compound	space group	system	functional	remark	result
Cd2GeP4Si	#82	S atom occupying a P lattice site (SP), 1 out of 20	SOGGA	-	calculated max. energy gap near EF 0.945 eV; calculated energy gap between occupied and unoccupied states 0.000 eV
Au2CuLa4Ru	#25	-	r2SCAN+SOC	-	heat of formation -0.58 eV atom⁻¹
CaN4SrZr2	#74	-	r2SCAN	-	atomic volume 13.9 Å3/atom
AlPb2Ti5	#140	(101) slab, 4.6 Å slab	SevenNet-l3i5 (machine-learned potential)	-	specific surface energy 0.87 J/m²
Al7As3Sb4	#160	-	PBEsol	-	calculated max. energy gap near EF 0.442 eV; calculated energy gap between occupied and unoccupied states 0.442 eV
LaO2	#71	(100) slab, 11.1 Å slab	HSE12+SOC	-	calculated minimum direct band gap 2.897 eV
Hf3Ti2Se10	C2/m	sheet, 1 layer	HSE06+D3	-	energy of cleavage 0.26 J/m²
CoNi4	#87	-	EAM (force field)	-	atomic volume 10.9 Å3/atom
AcCFN2	#11	B atom occupying a C lattice site (BC), 1 out of 6	MACE-MPA-0 (machine-learned potential)	-	energy of substitution -0.34 eV
S3SeTaW	-	P atom occupying a S lattice site (PS) (site 1 of 3) in a sheet, 1 out of 18	PBEsol	doubtful	vacuum work function 5.55 eV
N2Pt	-	(001)-oriented film, around 12 angstroms thick, outermost nitrogen swapped out for arsenic	PBEsol	-	electron affinity χ 4.43 eV
BaYB12	P4/mmm	neutral Y interstitial, 28-atom cell	LDA	-	density of states N(E) averaged over approximately EF ± 0.4 eV 0.156 states/eV per atom
BaGe2Ni	#166	(11-20) slab, 4.1 Å slab	PET-OMat-S (machine-learned potential)	-	specific surface energy 0.68 J/m²
Mg2HfCu9	R-3m	-	BEEF-vdW	-	density of states N(E) averaged over approximately EF ± 0.4 eV 0.484 states/eV per atom
Nb3WSeTe7	Cm	Sb substituting for Se, 1 in 4	rev-vdW-DF2	doubtful: it includes the strain energy of another functional's geometry	energy of substitution 1.39 eV
Pb3SSe3Sn	#38	neutral S on the Sn site (SSn), 32 atoms/cell	HSE06	-	calculated max. energy gap near EF 0.684 eV; calculated energy gap between occupied and unoccupied states 0.684 eV